Zn5Ce [P6/mmm] by DFT-r2SCAN => Ce 5d orbital occupancy per atom 3.2, EF-referenced center of mass of the occupied Ce 5d partial DOS -2.21 eV, Ce 4f orbital occupancy per atom 1.2, EF-referenced center of mass of the occupied Ce 4f partial DOS -0.37 eV, Zn 3d orbital occupancy per atom 10, EF-referenced center of mass of the occupied Zn 3d partial DOS -7.64 eV
PtNa3F7 [Cm] by r2SCAN shifted to the HSE06 gap => energy at which direct absorption first reaches 1 per micrometre 4.45 eV, calculated energy difference ΔE (absorption onset minus band gap) 0.10 eV, energy at which direct absorption first reaches 10 per micrometre 7.02 eV, α at 589 nm (direct transitions only) 0.00 per μm, theoretical maximum power conversion efficiency of a 0.5 μm thick solar cell from direct absorption 0.0 %
Ni4As3SeS4 [R3] by DFT-r2SCAN => Se 4p orbital occupancy per atom 4.2, EF-referenced center of mass of the occupied Se 4p partial DOS -4.84 eV, S 3p orbital occupancy per atom 4.5, EF-referenced center of mass of the occupied S 3p partial DOS -4.66 eV
Al5O8 [P63mc] by DFT-r2SCAN => ρ × λ (worst axis) 118 ×10⁻¹⁶ Ω m², charge-current spin polarization Pj -100 %